Formula	Space group	System	Method	Remark	Result
Cs2 S3 Si1	C2/m	+2% uniaxial strain along [100]	r2SCAN	doubtful	hole mass (harmonic mean over directions) 2.260 m_e
H1 Li2 P1 Se4	P1	-	PBEsol	-	hole mass (harmonic mean over directions) 1.173 m_e
S1 Se2 Sn2 Zn1	Cmc2₁	-	r2SCAN	-	hole mass (harmonic mean over directions) 0.731 m_e
CdMgS2	I-42d	on the lattice of PbMgS2	SCAN+rVV10	-	hole mass (harmonic mean over directions) 0.565 m_e
Cs3RbSe2	Fmmm	-	PBEsol	-	hole mass (harmonic mean over directions) 1.855 m_e; energy relative to the P-4m2 order -0.773 meV/atom
O6 Sb1 Y1 Zn2	R3	-	HSE06	doubtful	hole mass (harmonic mean over directions) 3.853 m_e
Ag1 Au2 Cs1 Se2	C2/m	+1.6% biaxial strain in the (001) plane	LDA	-	hole mass (harmonic mean over directions) 0.553 m_e
pyrochlore calcium pyrotantalate	-	+2% biaxial strain in the (001) plane	PBEsol	-	hole mass (harmonic mean over directions) 1.606 m_e; energy relative to the unstrained cell 8.982 meV/atom; mean in-plane stress, positive in tension 5.740 GPa
O1 Se1 Si1	P3₁	-	r2SCAN	-	hole mass (harmonic mean over directions) 0.959 m_e; shear modulus (Hill average) 29.51 GPa; Young's modulus (Hill average) 73.39 GPa; elastic constant C11 76.05 GPa; elastic constant C12 26.93 GPa
S8 W2 Zr1	P-3m1	-	r²SCAN+D3(BJ)	doubtful	hole mass (harmonic mean over directions) 0.777 m_e
Cd3 S1 Te2	Imm2	-3% biaxial strain in the (001) plane, other dimensions held	PBEsol	-	hole mass (harmonic mean over directions) 0.162 m_e; energy relative to the unstrained cell 19.74 meV/atom; mean in-plane stress, positive in tension -3.533 GPa
As1 K3 P2	C2/c	+1.6% uniaxial strain along [100]	r2SCAN	doubtful	hole mass (harmonic mean over directions) 2.562 m_e
F6 Fe1 K1	R-3	on the lattice of KOsF6	PBEsol	-	hole mass (harmonic mean over directions) 4.000 m_e; largest spin moment on one atom 2.356 μB; median energy of the optical transitions 4.952 eV
Al3 Ga1 N7 Sc3	R3m	+2% uniaxial strain along [1-100]	r2SCAN	-	hole mass (harmonic mean over directions) 0.626 m_e; energy relative to the unstrained cell 4.336 meV/atom; uniaxial stress, positive in tension 7.109 GPa
Cd1 K1 Li1 O2	C2/m	-	HSE06	doubtful	hole mass (harmonic mean over directions) 2.081 m_e
Au2 K2 Se4 Ti1	C222	-	rSCAN	-	hole mass (harmonic mean over directions) 0.562 m_e; median energy of the optical transitions 4.209 eV
CdSn3O4	I4mm	-	r2SCAN	-	hole mass (harmonic mean over directions) 0.661 m_e
CH₄N₂Se	P2₁2₁2	at 1 GPa	rVV10	doubtful	hole mass (harmonic mean over directions) 1.025 m_e
BaCa3Se4	Cmmm	-	MS-PBEl	-	hole mass (harmonic mean over directions) 0.484 m_e
Cs1 H8 Pd2 Rb3	P-4	at 2 GPa	r2SCAN	doubtful	hole mass (harmonic mean over directions) 8.039 m_e
Cu1 F2 K1 Pb2 S2	P-4m2	-	HSE06	doubtful	hole mass (harmonic mean over directions) 0.995 m_e
Mg1 Pb3 Se2 Te2	R3m	-3% biaxial strain in the (10-10) plane	PBEsol	-	hole mass (harmonic mean over directions) 0.122 m_e; energy relative to the unstrained cell 13.29 meV/atom; mean in-plane stress, positive in tension -2.500 GPa
boron monophosphide	P4₂/mnm	-	TPSS	-	hole mass (harmonic mean over directions) 0.391 m_e
Ca1 Ga4 O7	C2/c	+1.5% uniaxial strain along [010], other dimensions held	EV93	doubtful	hole mass (harmonic mean over directions) 1.971 m_e
Hf1 O8 Zr3	P1	-	PBEsol	-	hole mass (harmonic mean over directions) 1.900 m_e
C2 Si1 Ti1	P6₃mc	-	LDA	doubtful	hole mass (harmonic mean over directions) 1.547 m_e
C2H8N4O3	P21/c	at 2 GPa	optB86b-vdW	doubtful	hole mass (harmonic mean over directions) 3.171 m_e
aluminium monotelluride	C2/m	on the lattice of GaTe	PBEsol+D3(BJ)	-	hole mass (harmonic mean over directions) 0.467 m_e
potassium metathiosilicate	C2/m	-	SG4	doubtful	hole mass (harmonic mean over directions) 2.087 m_e
Br2 H2 Si1	C2/c	-	rVV10	doubtful	hole mass (harmonic mean over directions) 2.515 m_e
C₁₈H₁₄O₂S₂	P-1	at 4 GPa	LDA	doubtful	hole mass (harmonic mean over directions) 1.238 m_e
F6 Li1 Na1 Zr1	P312	on the lattice of NaLiTiF6	PBEsol	doubtful	hole mass (harmonic mean over directions) 2.128 m_e